DFT results

## Ta₂NbWRu₄ (P4mm, tetragonal), at 4 GPa
r2SCAN results
relative volume variation: -1.498 %

## PbSr₃F₈ (C2/m, monoclinic)
PBEsol results
formation energy per atom: -3.56 eV per atom

## Hf6TaNbC8 (C2/m)
SevenNet-0 (machine-learned potential) results
volume per atom: 12.2 Å³/atom

## VAlO₃ (R32, rhombohedral)
MACE-MPA-0 (machine-learned potential) results
modulus of rigidity (Hill average): 82.00 GPa
E_VRH: 217.7 GPa
elastic stiffness constant C11: 341.0 GPa
elastic stiffness constant C12: 181.7 GPa
elastic stiffness constant C13: 139.8 GPa
elastic stiffness constant C33: 297.5 GPa

## Fe₇Co (Cmmm, orthorhombic)
MACE-MPA-0 (machine-learned potential) results
lowest q = 0 optical phonon frequency ν_opt (minus sign if imaginary): 159.6 cm^-1

## LiNbS3 (R3c)
MACE-MPA-0+D3(BJ) (machine-learned potential) results
elastic stiffness constant C11: 84.99 GPa
elastic stiffness constant C12: 50.12 GPa
elastic stiffness constant C13: 38.10 GPa
elastic stiffness constant C33: 106.3 GPa
elastic stiffness constant C44: -2.46 GPa

## Sr₃Hf₂SnO₉ (P4/mmm, tetragonal)
r2SCAN results
volume per atom: 13.7 Å³/atom

## fcc Fe (Fm3̄m, cubic)
WC results
remark: not the ground state
density of electronic states g(E) within roughly 0.2 eV on either side of the Fermi level: 1.781 states/eV per atom
average band velocity magnitude at EF: 3.481 10⁵ m/s
maximum local spin moment: 0.000 Bohr magnetons
experiment: ordered moment 0.7 μB (γ (fcc), for Fe, approximate, metastable γ-Fe at low temperature)

## antifluorite K₂Te
r2SCAN results
electron band mass: 0.32 m₀

## PbTi2SnO6 (P4/mmm), at 6 GPa
PBE results
remark: doubtful
electron band mass: 0.67 m₀

## CoFe (P6̄m2, hexagonal), -1% axial strain in the [0001] direction
PBE results
remark: doubtful
lattice constant a: 2.469 Å
unit-cell edge length c: 3.891 Å
mass per unit volume: 9.275 g/cm3
mean distance to the closest neighbouring atom: 2.412 Å
shortest Fe–neighbor distance in the first coordination shell: 2.412 Å
distance from iron to the furthest atom in its first coordination sphere: 2.469 Å
experiment: unstrained CoFe (wairauite, Pm-3m): density 8.23 g/cm³ (calculated from X-ray cell)

## ZrTe₂ (P3̄m1, trigonal), (0001) in-plane biaxial strain of +1.5%
LDA results
volume per atom: 28.3 Å³/atom

## WC-type VN
LDA results
average band velocity magnitude at EF: 2.584 10⁵ m/s
energy relative to the rock-salt phase: -207.6 meV atom⁻¹

## monoclinic NaOH (P21/m), -2% biaxial strain in the (001) plane
r2SCAN results
electron band mass: 0.51 m₀

## Ga-I
WC results
density of electronic states g(E) within roughly 0.2 eV on either side of the Fermi level: 0.219 states/eV per atom
average band velocity magnitude at EF: 7.864 10⁵ m/s

## ordered Sn₀.₂₅Si₀.₇₅O₂ (P4̄m2, tetragonal), at 6 GPa
rigid-ion Morse (force field) results
volume per atom: 18.7 Å³/atom

## LaPt₂GeSi (Pmm2, orthorhombic), (100) in-plane biaxial strain of +1.5%
PBEsol results
calculated band gap: 0.00 eV

## AlGaAsP (Pmm2), +1.2% biaxial strain in the (010) plane
PET-OMAD-S (machine-learned potential) results
volume per atom: 21.8 Å³/atom

## ordered GaP₀.₇₅As₀.₂₅ (P3m1, trigonal)
rSCAN results
remark: doubtful: it includes the strain energy of another functional's geometry
formation energy per atom: -0.48 eV per atom

## PtNiCo₃ (P3m1, trigonal), same cell size and shape as PtNiAl₃
PBEsol results
calculated band gap: 0.00 eV

## GeSi₅ (P31m, trigonal)
r2SCAN results
formation energy per atom: 0.02 eV per atom

## ThPd₂Si₂ (I4/mmm, tetragonal), (001) in-plane biaxial strain of +0.8%
SevenNet-l3i5 (machine-learned potential) results
lowest q = 0 optical phonon frequency ν_opt (minus sign if imaginary): 84.53 cm^-1

## ScGe2GaTe5 (P3m1)
r2SCAN results
density of electronic states g(E) within roughly 0.2 eV on either side of the Fermi level: 0.367 states/eV per atom

## zinc-blende Si₀.₅Sn₀.₅
PET-MAD-S 1.6 (machine-learned potential) results
remark: without LO-TO splitting
ω_max(Γ): 337 cm^-1

## Pb₂TiNbO₆ (P4/mmm, tetragonal)
PBEsol results
remark: doubtful: it includes the strain energy of another functional's geometry
formation energy per atom: -2.30 eV per atom

## TaWCo₆ (P6̄m2, hexagonal), (101̄0) in-plane biaxial strain of +1%
PBE results
magnetization M: 0.26 μ_B/atom

## InNaO (P4/mmm)
PBEsol results
density of electronic states g(E) within roughly 0.4 eV on either side of the Fermi level: 0.231 states/eV per atom

## Pd₄GeTi (P6̄m2, hexagonal)
PBEsol results
density of electronic states g(E) within roughly 0.2 eV on either side of the Fermi level: 0.725 states/eV per atom

## RuO₄ (C2/c, monoclinic), at 6 GPa
HSE06@PBE results
calculated band gap: 3.34 eV

## ordered Ba₀.₅Sr₀.₅Si₂ (P2/m, monoclinic)
PBEsol results
density of electronic states g(E) within roughly 0.2 eV on either side of the Fermi level: 0.280 states/eV per atom

## CsNbO₃ (Pm3̄m, cubic)
PBEsol results
calculated band gap: 1.30 eV

## InTe (R3m), on the lattice of InSe
PBE+D3(BJ) results
mean distance to the closest neighbouring atom: 2.715 Å
⟨d⟩ from the Te site to its 3 NNs: 2.761 Å